{"formula": "a Si vacancy near the interface of SiO2 on 4H-SiC(1-100)", "case": "1.1 Å into the 4H-SiC from interface 2, at a site bonded to 3 C + 1 O", "xc": "hybrid DFT (HSE06)", "remark": "one site in one model; a metastable level; includes a wider rearrangement of the stack; its rebonding leaves an atom further out short of a bond; a broken-symmetry spin state; this method missed its lab check", "Fermi level above the 4H-SiC VBM at which charge states -1 and -2 have equal formation energy [eV]": 2.27, "E_CBM − ε(-1/-2) in 4H-SiC [eV]": 0.87, "(-1/-2) charge transition level above the VBM of amorphous SiO2 [eV]": 4.77, "Ec − E(-1/-2), amorphous SiO2 [eV]": 2.71}